| compound | symmetry | method | average Rb-site bond length (11 nearest neighbors) [Å] |
|---|---|---|---|
| rubidium hydroxide | No. 11 | PBE+D3(BJ) | 3.040 |